β-Ga₂O₃ [C2/m], In_Ga-V_O complex, charge +1, spin 1/2, on the Ga site with 4 O at a mean 1.84 Å and the O site with 3 Ga at a mean 1.91 Å, about Cs symmetry, nucleus: Ga with 6 O at 1.92 to 2.08 Å, 3.53 Å from the atom with the most spin, mean of 2 alike | DD-PBE0 on HSE06 geometries (remark: this charge is never the stable one) | nuclear quadrupole coupling constant (NQCC) of gallium-69 12.6 MHz | ∫(ρ↑ − ρ↓) dV over the atom's Voronoi cell 0.002 electrons
GaN, Wᵢ, charge +2, spin 1, about Cs symmetry, nucleus: Ga with 4 N at 1.89 to 2.05 Å and 1 Ga at 2.62 Å, 3.25 Å from the atom with the most spin, mean of 2 alike | DD-PBE0 on HSE06 geometries | nuclear quadrupole coupling constant (NQCC) of gallium-69 -28.6 MHz | ∫(ρ↑ − ρ↓) dV over the atom's Voronoi cell 0.006 electrons
α-Al2O3 [R-3c], Ga on Al's site next to Y on Al's site, charge +1, spin 1/2, about C1 symmetry, nucleus: Ga with 5 O at 1.84 to 2.10 Å, part of the defect, 2.44 Å from the atom with the most spin | PBEsol on HSE06 geometries | nuclear quadrupole coupling constant (NQCC) of gallium-69 25.0 MHz | ∫(ρ↑ − ρ↓) dV over the atom's Voronoi cell 0.000 electrons
InGaZnO₄ [P2/m], Li_Zn-Li_Zn complex, Ga and Zn ordered in rows, charge -1, spin 1/2, about Cs symmetry, nucleus: Ga with 5 O at 1.88 to 2.12 Å, 1.89 Å from the atom with the most spin | PBEsol on HSE06 geometries | nuclear quadrupole coupling constant (NQCC) of gallium-69 -3.81 MHz | ∫(ρ↑ − ρ↓) dV over the atom's Voronoi cell -0.009 electrons
HfZrO₄ [Pc], Ga_Hf-N_O complex, polar orthorhombic phase, Hf and Zr in alternate (001) planes, charge +3, spin 1/2, on the O site with 1 Hf and 2 Zr at a mean 2.11 Å, about C1 symmetry, nucleus: Ga with 4 O at 1.84 to 1.97 Å and 1 N at 1.93 Å, part of the defect, 1.93 Å from the atom with the most spin | DFT-HSE06 | nuclear quadrupole coupling constant (NQCC) of gallium-69 -33.1 MHz | asymmetry of the EFG tensor 0.64 | ∫(ρ↑ − ρ↓) dV over the atom's Voronoi cell 0.023 electrons | integrated s spin density inside the atomic PAW sphere 0.008 electrons | l = 1 component of the spin population in the atom's PAW sphere 0.016 electrons | d-orbital spin population in the atom's PAW sphere 0.008 electrons